Calculated properties

* hafnium pentatelluride (HfTe5) in Cmcm, orthorhombic: optB88-vdW calculated highest occupied to lowest unoccupied eigenvalue gap 0.000 eV
* potassium hexafluoroarsenate (KAsF6) in C2/m, monoclinic, (010) surface plane, slab thickness = 11.5 Å: HSE06 conduction band minimum below the vacuum level 2.9 eV
* NbRh, (101)-oriented slab, ~11 Å thick: HSEsol calculated band gap 0.0 eV
* ClLuO4Sb2 in P4/mmm, tetragonal, neutral Cl vacancy, 32-atom host supercell, chemical potentials taken from the elemental phases: r2SCAN formation energy 3.0 eV
* BiN9 in P-1, triclinic, neutral N vacancy (site 9 of 9), calculated in a cell of 40 atoms: HSE06+D3(BJ) calculated largest eigenvalue gap in the neighborhood of the Fermi level 2.044 eV, calculated highest occupied to lowest unoccupied eigenvalue gap 0.845 eV, net μ_spin per cell 1 Bohr magnetons, maximum site-projected spin moment 0.193 Bohr magnetons
* AuCu2(110) surface in I4/mmm, tetragonal, slab thickness = 6.5 Å: N12 E_vac − E_F 4.5 eV
* Pd7Ru in Fm-3m, cubic, neutral O interstitial, 32-atom simulation cell, Ru-rich chemical potentials: PBEsol (remark: doubtful) formation energy 0.6 eV
* CGa2Mn2Sc2(010) surface in C2/m, monoclinic, slab thickness = 8.2 Å: PBEsol E_vac − E_F 3.7 eV
* CoGeSc(10-10) surface in P-62m, hexagonal, slab thickness = 5.5 Å: HSE06 density of electronic states g(E) within roughly 0.2 eV on either side of the Fermi level 0.244 states/eV per atom, degree of spin polarisation around E_F -28.87 %, maximum site-projected spin moment 2.062 Bohr magnetons
* AlGaTe3(010) surface in Cc, monoclinic, slab thickness = 18.9 Å: LDA ionization energy 5.2 eV
* C2MoV(10-10) surface in P-3m1, trigonal, slab thickness = 7.4 Å: HSE06 E_vac − E_F 4.6 eV
* AlNi6Zr in P4/mmm, tetragonal: HSE06 density of electronic states g(E) within roughly 0.4 eV on either side of the Fermi level 0.484 states/eV per atom
* NiCu3 in I4/mmm, (100) surface, 8.9 Å film: r2SCAN+rVV10 E_vac − E_F 4.8 eV
* Zr3Ta2C5 in C2/m: PBEsol density of electronic states g(E) within roughly 0.2 eV on either side of the Fermi level 0.245 states/eV per atom, Voigt–Reuss–Hill shear modulus 202.4 GPa, Young's modulus (Voigt–Reuss–Hill average) 488.9 GPa, Poisson's ratio (Voigt–Reuss–Hill average) 0.208, longitudinal wave velocity of the polycrystalline aggregate 7.523 km s⁻¹, transverse elastic wave velocity in the polycrystal 4.570 km s⁻¹
* Bi5S3SbTe6 in Cm, monoclinic, freestanding sheet, 2L: HISS+SOC (remark: doubtful: the gap is so narrow that the bands may be crossed or inverted) calculated smallest valence-to-conduction band gap at the same k-point 0.110 eV
* Ga3Nb4V in I4/mcm, tetragonal: PBEsol density of electronic states g(E) within roughly 0.4 eV on either side of the Fermi level 0.713 states/eV per atom
* F4LiMn(110) surface in P2_1/c, monoclinic, slab thickness = 8.5 Å: MACE-MPA-0 (machine-learned potential) surface energy per unit area 0.6 J/m^2
* pyrite-type iron ditelluride(001) surface, slab thickness = 9.3 Å: HSE06 (remark: doubtful: this k-mesh is coarse for a metal) ionization energy 5.6 eV
* Y6Ni2Li3CuAl6 in P-6: optPBE-vdW (remark: doubtful: it includes the strain energy of another functional's geometry) energy relative to the composition-weighted average of Y3NiCu2Al3 and Y3NiLi2Al3 in their P-62m forms 3.923 meV per atom
* Ba2Sc2Sb2P in I4/mmm, neutral P-on-Sb antisite, 35-atom cell, from the pure elements: r2SCAN formation energy 0.4 eV
* NbTa3W5 in Imm2, orthorhombic: PBEsol atomic volume 16 Å³/atom
* NiPt8 in I4/mmm, tetragonal: PBEsol+DMFT maximum PM-phase persistent d-shell moment 0.540 Bohr magnetons, largest instantaneous d-shell magnetic moment 1.061 Bohr magnetons, mass enhancement m*/m 1.301
* ordered Ba0.5Sr0.5, (10-10)-oriented slab, approximately 11 Å thick, with Cs on the outermost Ba sites: PBEsol density of electronic states g(E) within roughly 0.2 eV on either side of the Fermi level 1.680 states/eV per atom
* cobalt phosphoselenide (CoPSe) in Pca2_1, orthorhombic, (010) surface plane, slab thickness = 11.1 Å: HISS ionization energy 6.0 eV
* A15 SbV3, substitutional Bi on the Sb site, 1 out of 8: r2SCAN unit-cell parameter a 4.916 Å, average distance from the dopant site to its 12 nearest neighbors 2.786 Å, ΔV_atom/V_atom 0.686 %
* LiMoS2 in P-1, neutral S vacancy (site 2 of 4), 32-atom cell, from the pure elements: r2SCAN formation energy 4.0 eV
* Co2PdPtSi2 in P4mm, tetragonal: OFR2 density of electronic states g(E) within roughly 0.4 eV on either side of the Fermi level 0.852 states/eV per atom
* Pd4Au3Sn in I4/mmm, (100) surface, 8.4 Å film: rev-vdW-DF2 E_vac − E_F 5.2 eV
* MgHfO3 in R-3, (10-11) surface, 17.5 Å film: r2SCAN+D3(BJ) conduction band minimum below the vacuum level 2.2 eV
* La6GeSe5 in C2/m, (010) surface, 6.4 Å film: r2SCAN calculated band gap 0.0 eV
* Mn3Fe2Co in Cmm2: MACE-MPA-0 (machine-learned potential) Voigt–Reuss–Hill shear modulus 74.42 GPa, Young's modulus (Voigt–Reuss–Hill average) 181.6 GPa, Poisson's ratio (Voigt–Reuss–Hill average) 0.220, longitudinal wave velocity of the polycrystalline aggregate 4.955 km s⁻¹, transverse elastic wave velocity in the polycrystal 2.968 km s⁻¹, elastic Debye temperature θ_D 439.8 K
* HfNiY(101) surface in P4/nmm, tetragonal, slab thickness = 14.6 Å: HSE12 (remark: doubtful: it includes the strain energy of another functional's geometry) surface energy per unit area 1.7 J/m^2